According to optB88-vdW//rev-vdW-DF2, decomposition of surface-bound SiC into carbon and Si adatoms on Ru(0001) (remark: not checked against measurements) has a reaction energy with each species adsorbed separately of -0.31 eV.
According to optB88-vdW//r2SCAN+rVV10, the reaction InMe3 → InMe2* + Me* (InMe3 = trimethylindium) at a full inhibitor layer of butanethiol (bound by BuSH → C4H9S* + ½ H2; 5.9 per nm²), less one molecule per cell, on clean (110) surface of molybdenum (1.54 nm² cell) (remark: not checked against measurements; other bonds change too; the inhibitors move aside, over an unknown barrier) has a reaction energy to the adsorbed products, relative to the separated reactants of -1.31 eV.